DFT results

## C2H12N6O6S2Zn in Fdd2
r²SCAN+rVV10 results
number of 2p electrons per nitrogen atom in filled states: 4.2
band center ε_2p − E_VBM of occupied N states: -5.26 eV
number of 1s electrons per hydrogen atom in filled states: 0.5
band center ε_1s − E_VBM of occupied H states: -7.74 eV
number of 3p electrons per sulfur atom in filled states: 2.1
band center ε_3p − E_VBM of occupied S states: -5.03 eV

## GdMnSi in P4/nmm
r²SCAN results
normalized volume derivative of the magnetic moment, (V/M)(dM/dV): 0.25
bulk modulus: 79.2 GPa

## CaCu2AgAl2 in Cmmm
r²SCAN results
formation energy from the elements: -0.29 eV atom⁻¹

## CaGeBr4 in C2/m
r²SCAN+rVV10 results
main component V_zz of the EFG tensor at Ca: 0.71 ×10²¹ V/m²
(V_xx − V_yy)/V_zz at the Ca site: 0.28
absolute value of eQV_zz/h at the calcium nucleus: 0.705 MHz
max. NQR freq. (Ca): 0.150 MHz
main component V_zz of the EFG tensor at Ge: 0.81 ×10²¹ V/m²
(V_xx − V_yy)/V_zz at the Ge site: 0.43

## YS2 in Pnma
r²SCAN results
average QTAIM atomic volume of Y: 14.1 Å3
average QTAIM atomic volume of S: 23.3 Å3

## TaNbNiPt in P4mm
r²SCAN results
main component V_zz of the EFG tensor at Ta: 4.91 ×10²¹ V/m²
(V_xx − V_yy)/V_zz at the Ta site: 0.00
absolute value of eQV_zz/h at the tantalum nucleus: 376 MHz
max. NQR freq. (Ta): 80.6 MHz
main component V_zz of the EFG tensor at Nb: 2.11 ×10²¹ V/m²
(V_xx − V_yy)/V_zz at the Nb site: 0.00

## Ni2In-type MnFeGe in P6_3/mmc
r²SCAN results
ε′(633 nm): -0.45
imaginary dielectric function ε_2(633 nm): 18

## W9CoAl3C3 in P6_3/mmc
r²SCAN results
NN W–C separation: 2.07 Å
NN Co–Al separation: 2.47 Å

## Au3ScO6 in P-1
r²SCAN + spin-orbit coupling results
spin splitting ΔE_VB: 0.00 meV
valence-band spin-splitting coefficient α: 0.00 eV Å
conduction-band spin splitting: 0.00 meV
conduction-band spin-splitting constant α: 0.00 eV Å

## CeVSbO6 in P-31c
r²SCAN+U results
NN Sb–O separation: 1.99 Å
NN V–O separation: 2.00 Å
NN Ce–O separation: 2.31 Å

## Cs3CuHg2F9 in C2/m
r²SCAN results
average volume per atom: 17.6 Å³/atom

## SrAgNiF6 in P21/c
r²SCAN+U results
magnetic moment per atom: 0.11 Bohr magnetons per atom

## Co2N in Pnnm
r²SCAN results
maximum local spin magnetic moment μ_spin within a sphere: 1.10 Bohr magnetons
energy of the lowest competing magnetic order relative to the lowest altermagnetic order: -43 meV per magnetic atom

## La2Mg3Ag2 in C2/m
r²SCAN results
average volume per atom: 25.7 Å³/atom

## C12H9Cl4NO2 in P-1
r²SCAN+rVV10 results
energy offset between the first and second valence bands: 0.12 eV

## SmNiAs in P-6m2
r²SCAN results
absolute value of eQV_zz/h at the arsenic nucleus: 22.9 MHz
max. NQR freq. (As): 11.4 MHz

## Mg8NiAg2 in C2/m
r²SCAN results
CIE L*: 90
CIELAB a*: 0.00
b* (CIELAB color): 1
CIELAB chroma C*: 1

## LaY2In3 in P4/mmm
r²SCAN results
average volume per atom: 27.9 Å³/atom

## Ti12RhGa3 in P4/mmm
r²SCAN results
NN Ti–Ga separation: 2.79 Å
NN Ti–Rh separation: 2.79 Å
minimum Ti–Ti interatomic distance: 2.79 Å

## K2HoScTe4 in P2/m
r²SCAN+rVV10 results
remark: 4f levels left out
energy above the hull (EAH): 6 meV per atom
mass density: 4.98 g/cm3
formation enthalpy with spin-orbit coupling: -1.547 eV atom⁻¹

## V5Mo2Al in I4/mmm
r²SCAN results
main component V_zz of the EFG tensor at Mo: 3.66 ×10²¹ V/m²
(V_xx − V_yy)/V_zz at the Mo site: 0.06
absolute value of eQV_zz/h at the molybdenum nucleus: 1.95 MHz
max. NQR freq. (Mo): 0.583 MHz
main component V_zz of the EFG tensor at Al: 0.07 ×10²¹ V/m²
(V_xx − V_yy)/V_zz at the Al site: 0.00

## ZnGaON in P3m1
r²SCAN results
average QTAIM atomic volume of Zn: 10.6 Å3
average QTAIM atomic volume of Ga: 9.3 Å3
average QTAIM atomic volume of O: 13.0 Å3
average QTAIM atomic volume of N: 13.8 Å3

## AuGe in Fddd
r²SCAN results
main component V_zz of the EFG tensor at Ge: 3.87 ×10²¹ V/m²
(V_xx − V_yy)/V_zz at the Ge site: 0.36
absolute value of eQV_zz/h at the germanium nucleus: 18.4 MHz
max. NQR freq. (Ge): 3.03 MHz

## Cs3Mo2I9 in P6_3/mmc
r²SCAN+U+rVV10 results
effective mass of electrons in the (001) plane: 1.3 mₑ
electron effective mass m_e* along the c direction: 20 mₑ